Simulation summary

Q: What does HISS give for interstitial O in amorphous In-Ga oxide (In:Ga = 1:2) (at a site where it rests at charge 0 as a peroxide ion, with O bonded to Ga at 1.93 Å, In at 2.58 Å, and O bonded to In at 2.09 Å, In at 2.22 Å, Fermi level at the conduction band minimum, against ½O2) (remark: a learned potential made the glass; not checked against measurements, and a related check on crystals missed; a single hole may be bound too weakly; one site in one model)?
A: The E^f (q = -1) is -0.11 eV.

Task: estimate the r2SCAN on r2SCAN+rVV10 geometries result for a C atom (in C2H6N; bonded to 3 H and N; one of 2 alike) of the adsorbed product of the step SiMe3(NMe2) → SiMe3* + NMe2* on bare wurtzite ZnO(10-10) (coverage 0.75 per nm²) (remark: the product may have lower forms).
Answer: ground-state partial charge on C from Bader analysis 0.43 e, Bader charge of C with the core hole (hole charge included) -0.79 e, adsorbate's uptake of Bader electrons in response to core ionisation (overstates the charge transfer) 0.22 and highest minus lowest initial-state C 1s core-level shift (CLS) among like atoms 0.19 eV

Q: What does HSE06 on r2SCAN geometries give for H_i at the C core of the Lomer edge dislocation in cubic SiC (silicon carbide) (F-43m) (Burgers vector 1/2⟨110⟩, line along ⟨110⟩, glide plane (001), core structure: 5/7 ring, one defect per 12.3 Å of line) (remark: not checked against measurements; the crystal between the cell's cores is strongly sheared)?
A: The thermodynamically stable defect charge state at the core, midgap Fermi level is 1 e, the lowest-formation-energy charge state in the bulk crystal, E_F at midgap is 1 e, the Fermi level above the bulk VBM at which the defect at the core changes between charge states +1 and 0 is 1.65 eV, the Fermi level above the bulk VBM at which the defect at the core changes between charge states 0 and -1 is 2.03 eV and the charge transition level ε(+1/-1) in the bulk, relative to the VBM is 1.75 eV.

Task: estimate the RPBE//r2SCAN+rVV10 result for HCl/anatase-TiO₂(101) (coverage 7.8 nm⁻², clean starting surface) (1.16 nm² cell).
Answer: surface-modification-induced change in vacuum level relative to the electrostatic potential at the slab center 0.92 eV

Q: What does scalar-relativistic Hartree-Fock give for an isolated neutral Br–Ba atom pair (lowest electronic state found, classical scattering by the repulsive part of the potential, by centre-of-mass energy) (remark: not checked against measurements)?
A: The elastic momentum-transfer cross section Q_m at 100 eV is 5.88 Å², the elastic momentum-transfer cross section Q_m at 300 eV is 3.50 Å², the elastic momentum-transfer cross section Q_m at 1000 eV is 1.85 Å² and the elastic momentum-transfer cross section Q_m at 3000 eV is 0.967 Å².

Task: estimate the HSE06 on r2SCAN+rVV10 geometries result for tetragonal (P42/nmc) HfO₂ co-doped with Y on 6.25% and Ce on 3.12% of the cation sites, with compensating vacancies on 1.56% of the O sites (stress-free, one quasi-random Hf29Y2CeO63 cell) (remark: not checked against measurements).
Answer: calculated band gap (counting any defect levels) 3.95 eV

Task: estimate the DD-r2SCAN result for B_Si–Hᵢ in β-silicon nitride (net spin 0 μB at charge 0 and 1 μB at charge -1, in a metastable form at charge 0) (remark: one charge is never the lowest (negative U)).
Answer: mass-weighted lattice relaxation ΔQ between the 0 and -1 charge states 1.92 amu^½ Å and maximum ionic displacement between the 0 and -1 charge states 1.16 Å

Q: What does r2SCAN meta-GGA give for an O atom (bonded to 3 In; 2.90 Å from the defect) at interstitial H (charge -1; as H on metal; nearest metals In at 1.9 Å, In at 2.3 Å, Ga at 3.2 Å, In at 3.2 Å and In at 3.3 Å) in low-density amorphous InGaZnO₄ (5.53 g/cm³) (remark: such values missed their lab check; a learned potential made the glass; usually not the lowest form at this charge)?
A: The C_Q (e²qQ/h) of ¹⁷O is 5.33 MHz and the quadrupole asymmetry parameter η is 0.51.

Q: What does PBEsol on rescaled r2SCAN geometries give for a freestanding 3.02 nm thick membrane with (0001) surface orientation, made of hexagonal MoP (molybdenum phosphide) (P-6m2) (19 atomic layers, both faces P-terminated, 300 K, current along [11-20]) (remark: not checked against measurements)?
A: The ballistic conductance per unit width for a Fermi level shift of -0.2 eV is 20.6 G₀/nm, the ballistic conductance per unit width for a Fermi level shift of -0.1 eV is 20.9 G₀/nm, the ballistic conductance per unit width for a Fermi level shift of +0.1 eV is 23.6 G₀/nm and the ballistic conductance per unit width for a Fermi level shift of +0.2 eV is 22.6 G₀/nm.

Task: estimate the HSE06 (partly with r2SCAN force constants) + T-matrix and Boltzmann transport result for Liᵢ in zinc-blende indium(III) arsenide (charge +1, no free-carrier scattering, 1e20 defects/cm³) (remark: the same calculation in r2SCAN missed its lab check on dopants that give free carriers; the defect's scattering is probably a little low).
Answer: κ_lat at 300 K with defect-induced IFC changes alone (defect mass set to zero) 22.7 W m-1 K-1

Q: What does harmonic transition-state theory on rev-vdW-DF2 give for SiHF₃(ads) → SiF₃(ads) + H(ads) on the Ru(0001) surface (remark: this method missed its lab check on barriers; it probably has a faster way to split; no saddle was found on the path)?
A: The log10 of the forward rate constant in s⁻¹ at 200 °C is 12.0, the log10 of the forward rate constant in s⁻¹ at 300 °C is 12.3, the log10 of the forward rate constant in s⁻¹ at 400 °C is 12.4, the 300 °C reverse rate constant per site at unit coverages, log10(k/s⁻¹) is 0.3 and the log10 of the reactive sticking coefficient at 300 °C is -1.3.

Task: estimate the PBEsol ΔSCF on r2SCAN+rVV10 geometries result for an N atom (bonded to 2 C and Zr) of intact adsorbed ZrCp(NMe2)3 on clean (0001) face of Al₂O₃ in the alpha phase (coverage 0.73 per nm²) (remark: its lab check passed, but had no case like this; partly dissociated, with a bond stretched by over 18%; at best metastable, as a reacted form is lower).
Answer: binding energy E_b of the nitrogen 1s level with respect to the vacuum level of the surface without adsorbates (calibrated to one measured line) 403.07 eV

Q: What does B2GP-PLYP-D3(BJ)//ωB97X-D3(BJ) give for the dissociative ionization channel e⁻ + [NbCl₅]2(g) → NbCl₅⁺(g) + NbCl₅(g) + 2 e⁻ (remark: not checked against measurements)?
A: The thermochemical reaction threshold ΔE(0 K) is 11.01 eV.

Q: What does HSE06-D3//r2SCAN+rVV10 give for SF4 adsorbed on fluorinated monoclinic HfO2(-111), with 18.3 F per nm² (coverage 0.76 per nm², reacted: split into SF3 (unbound) and F (on Hf), 1 S-F bond opened) (remark: not checked against measurements; the surface is metastable, as it has a lower form; other products may be lower)?
A: The reactive adsorption energy relative to the gas-phase molecule (negative = exothermic) is -0.94 eV.

Task: estimate the BEEF-vdW on rescaled rev-vdW-DF2 geometries result for Al/Ni-terminated NiAl(110) with one Al atom 2.1 Å below the surface replaced by Ga (remark: the same calculation in rev-vdW-DF2 missed its lab check on pure metals).
Answer: ΔE for host + GaH₃(g) → host with Ga in place of one Al + 3/2 H₂(g) + Al(s) -0.75 eV and segregation energy relative to the equivalent site 4.2 Å below the surface (negative if this site is favored) 0.00 eV

Q: What does scalar-relativistic LDA give for an isolated neutral Cr–Ru atom pair (lowest electronic state found, relative to the separate atoms) (remark: not checked against measurements)?
A: The pair potential V(r) at r = 0.25 Å is 10737.4 eV, the pair potential V(r) at r = 0.3 Å is 7013.1 eV, the pair potential V(r) at r = 0.35 Å is 4685.3 eV, the pair potential V(r) at r = 0.4 Å is 3265.5 eV, the pair potential V(r) at r = 0.45 Å is 2339.6 eV and the pair potential V(r) at r = 0.5 Å is 1714.7 eV.

Task: estimate the r2SCAN+rVV10//rev-vdW-DF2 result for the reaction Ti(NH2)Br2* → Ti(NH)Br2* + H* on N/Ti-terminated TiN(100) (remark: this method puts whole depositions too far uphill).
Answer: ΔE_r (each adsorbed species calculated separately) 0.24 eV

Task: estimate the ωB97M-V//PBE0-D3(BJ) result for the gas-phase reaction MgF → Mg + F (remark: not checked against measurements).
Answer: reaction enthalpy for bond cleavage at 298 K 414.6 kJ/mol, Gibbs free energy of reaction at 298 K and 1 bar 389 kJ/mol, Gibbs free energy of reaction at 500 K and 1 bar 371 kJ/mol and Gibbs free energy of reaction at 700 K and 1 bar 352 kJ/mol

Task: estimate the rev-vdW-DF2 on r2SCAN+rVV10 geometries result for the reaction Si-O + H2 → Si-H + H-O of one molecule with one Si-O bond in organosilicate glass (SiCOH) with two methyl groups to three Si (modelled as Si27C18O45H54) (at one 1.63 Å bond picked for a low product, with the attacked Si bonded to 3 O and 1 C, and the leaving O to 2 Si at an angle of 140° to the bond) (remark: barely checked against measurements; the glass is a bond-switching model; probably about 0.2 eV too low, to judge by coupled cluster on molecules).
Answer: E_TS (vs. free gas + empty glass) 2.38 eV and reaction barrier measured from the molecule's most stable state beside the bond 2.50 eV

Q: What does a collision-limit estimate on ωB97M-V//PBE0-D3(BJ) give for the gas-phase reaction Te(NCO)2 → Te(NCO) + NCO (remark: not checked against measurements)?
A: The log10 of an upper bound on the high-pressure rate constant in s⁻¹ at 200 °C is -8.6, the log10 of an upper bound on the high-pressure rate constant in s⁻¹ at 300 °C is -3.9 and the log10 of an upper bound on the high-pressure rate constant in s⁻¹ at 400 °C is -0.6.

Task: estimate the RPBE//rev-vdW-DF2 result for the reaction MoO2(NH2)Br2* → MoO2Br2* + NH2* on Mo/N-terminated β-Mo2N(001) (remark: further bonds break past the saddle).
Answer: activation energy from the adsorbed reactant 0.58 eV

Q: What does rev-vdW-DF2 give for RhCl(PF₃)₂ on C₂H₅-precovered Rh(111) (5.1 C₂H₅/nm²) (1.57 nm² cell) (remark: this method missed its lab check on clean surfaces)?
A: The energy of adsorption (negative = exothermic) is -1.84 eV.

Task: estimate the r2SCAN with HSE06 band edges result for As_B in c-boron nitride (remark: an unsure finite-size correction; such peaks were too low in GaN).
Answer: PL band maximum ħω_max for radiative capture of a VBM hole in charge state +1 2.62 eV

Q: What does CCSD(T)//ωB97X-D3(BJ) give for the gas-phase dissociative electron attachment e⁻ + InMeBr2 → InBr2 + CH3⁻ (remark: not checked against measurements)?
A: The thermochemical reaction threshold ΔE(0 K) is 2.57 eV.

Task: estimate the optB88-vdW//r2SCAN+rVV10 result for the reaction O-H* + InMe3 → O-InMe2* + CH4 (InMe3 = trimethylindium) at a full inhibitor layer of (dimethylamino)trimethylsilane (bound by SiMe3(NMe2) + H* → SiC3H9* + C2H7N; 2.8 per nm²), less one molecule per cell, on amorphous SiO2 with 4.1 OH per nm² (1.45 nm² cell) (remark: not checked against measurements; one patch of a glass that a learned potential made; the slab has a lower form).
Answer: transition-state energy relative to the separated reactants -0.04 eV, activation barrier from the adsorbed state 0.72 eV, transition-state destabilization by the inhibitor (positive if raised), inhibited minus uninhibited surface at their respective best sites 0.63 eV, final-state energy with products adsorbed, relative to reactants at infinite separation -1.83 eV and reaction energy from the separated reactants to the separated products -1.54 eV

Task: estimate the r2SCAN+rVV10 result for a free-standing Hf₀.₅Zr₀.₅O₂ slab (parent phase: polar orthorhombic Pca21, orientation: (011), cation layers: 8) (polar axis c, Hf and Zr in alternate planes, at -1.5% biaxial strain, bare, faces named by its polarization as cut) (remark: not checked against measurements; the film left that phase as it relaxed, and what it became depends on the search).
Answer: mean bond length of oxygen with 3 cation neighbours on the positively polarised face 2.13 Å and mean QTAIM charge of O with 3 nearest-neighbour cations at the polarisation's positive face -1.31 e

Task: estimate the r2SCAN+rVV10 result for Lu/Ta co-substituted ZrO₂ (monoclinic, P21/c) with cation fractions of 12.5% and 12.5%, respectively (stress-free, one quasi-random Zr24Lu4Ta4O64 cell) (remark: not checked against measurements).
Answer: isotropic aggregate bulk modulus, (K_V + K_R)/2 160 GPa and VRH shear modulus 92 GPa

Q: What does r2SCAN+rVV10 give for one NH3 molecule in fluorosilicate glass (SiOF) with 7% F (modelled as Si36F8O68) (at one cell's bottleneck, centred 2.37 Å from the nearest atom of the undisturbed glass, closest contact H to F 1.89 Å, at the transition state) (remark: the glass is a bond-switching model)?
A: The 7th highest harmonic vibrational wavenumber of the guest in the rigid glass is 460 cm⁻¹, the 8th highest harmonic vibrational wavenumber of the guest in the rigid glass is 380 cm⁻¹, the 9th highest harmonic vibrational wavenumber of the guest in the rigid glass is 260 cm⁻¹, the 10th highest harmonic vibrational wavenumber of the guest in the rigid glass is 210 cm⁻¹ and the 11th highest harmonic vibrational wavenumber of the guest in the rigid glass is 170 cm⁻¹.

Q: What does ωB97M-V//ωB97X-D3(BJ) give for the dissociative attachment process e + BiI₂ → I⁻ + BiI in the gas phase (remark: not checked against measurements)?
A: The thermochemical reaction threshold ΔE(0 K) is -1.31 eV.

Q: What does r2SCAN+rVV10 give for the 180° domain wall on the (11-20) plane in wurtzite Al₀.₆₆₇Ga₀.₃₃₃N (the armchair inversion boundary, one random arrangement of 240 sites)?
A: The a-axis lattice parameter (single domain) is 3.127 Å and the c-axis length of the single-domain crystal is 5.048 Å.

Q: What does LAK give for CrB-type GeY (r2SCAN structure, axes c < a < b)?
A: The average carrier speed at the Fermi level is 5.80 ×10⁵ m/s.

Q: What does DFT (PBEsol) give for interstitial H at the coincidence interface of NiAl(110) with Ta-terminated WC-type TaN(0001) (one solute atom per 1.51 nm², matched at 13:20 surface cells, rotated by 16.1°, TaN strained by 1.5% and -0.6%) (remark: the same calculation in r2SCAN missed its lab check; an idealized interface, with no sites tried inside the TaN; the conductor would break within itself first)?
A: The Δ(2γ_int) per solute atom in the Rice-Wang model, solute on the TaN fracture surface (negative = embrittling) is -1.21 eV.